Ge₄Sn (I4̄m2, No. 119) by GGA-PBEsol (remark: doubtful: it includes the strain energy of another functional's geometry) => energy of formation 0.05 eV per atom
InAu₂ (P6₃/mmc, No. 194) by MACE-MPA-0 (machine-learned potential) => energy of formation -0.11 eV per atom
ZnCd₄Se₂Te₃ (Imm2, No. 44) by PET-OMAD-S (machine-learned potential) => energy of formation -0.45 eV per atom
CoW₇ (Im3̄m, No. 229) by r2SCAN meta-GGA (remark: doubtful: it includes the strain energy of another functional's geometry) => energy of formation 0.11 eV per atom
AsPS₃ (C2/m, No. 12) by PBE+D3(BJ) => energy of formation -0.16 eV per atom
Pt₂Cr₄B (Fd3̄m, No. 227) by GGA-PBE => energy of formation 0.03 eV per atom
TaBiSn₂O₆ (Pmm2, No. 25) by rVV10 => energy of formation -1.83 eV per atom
NbMoN₂ (P4/mmm, No. 123) by MACE-MPA-0 (machine-learned potential) => energy of formation -0.49 eV per atom